Calculated properties

## Ta3Mo5 (R3m)
r2SCAN+SOC results
DOS within ~0.4 eV of EF: 0.567 states/eV per atom

## uranyl difluoride (R-3m, rhombohedral), free-standing 2D crystal, thickness of 2 layers
r2SCAN+D3(BJ) results
directionally averaged hole effective mass (harmonic mean): 4.662 m₀

## LaPdGe2 (Cmcm), (001) surface, 4.4 Å film
HISS results
E_vac − EF: 4.14 eV

## Y4AsPSe2 (P2/m, monoclinic), neutral P vacancy, 32-atom host supercell
HSE06 results
DOS within ~0.4 eV of EF: 0.328 states/eV per atom

## LaZnGa3 (I4mm, tetragonal), neutral antisite La on the Zn sublattice, 25-atom host supercell
r2SCAN+SOC results
DOS within ~0.4 eV of EF: 0.317 states/eV per atom

## K2As3 (Fmmm, orthorhombic)
r²SCAN results
unit-cell parameter a: 8.759 Å
lattice parameter b: 9.820 Å
cell parameter along the c axis: 14.85 Å

## Mg7Ga4 (P-6m2, hexagonal), neutral Mg interstitial, 33-atom host supercell
HLE17 results
DOS within ~0.4 eV of EF: 0.327 states/eV per atom

## HfOsAs (P-62m), (10-10) surface, 22.5 Å film
MACE-MPA-0 (machine-learned potential) results
surface energy σ: 1.87 J/m2

## YbPdPb(10-10) surface (P-62m, hexagonal), 13.5 Å thin film
PBEsol results
surface energy σ: 1.04 J/m2

## Ga7P3As4 (R3m, rhombohedral)
PET-MAD-S 1.6 (machine-learned potential) results
formation energy from the elements: -0.47 eV/atom

## Ga4Al2P3Sb3 (Pm, monoclinic), neutral antisite Ga on the Sb sublattice (next to 1 Al and 3 Ga), 24-atom cell, μi = μi(pure element)
PBEsol results
remark: doubtful
formation energy: 0.72 eV

## MgPtAgGa(110) surface (F-43m, cubic), 11.1 Å thin film
r²SCAN results
surface energy σ: 0.91 J/m2

## Mg4Ag2Cu (R-3m)
LDA results
DOS within ~0.4 eV of EF: 0.319 states/eV per atom

## beta-Ga2O3 (C2/m), Rh substituting for Ga (6-fold site), 1 in 12
GW (G0W0@r2SCAN) results
calculated largest spacing between adjacent energy levels near the Fermi level: 3.132 eV
calculated E_LUMO − E_HOMO: 3.132 eV
experiment: undoped Ga2O3 (β, C2/m): band gap 4.6 eV

## HfMoPt4Si6 (Pm, monoclinic)
r²SCAN results
DOS within ~0.4 eV of EF: 0.260 states/eV per atom

## Mg6YTi (P4/mmm, tetragonal)
PBEsol+DMFT results
largest persistent d-electron local moment in the paramagnet: 2.143 μB
highest instantaneous on-site magnetic moment of the d electrons: 2.584 μB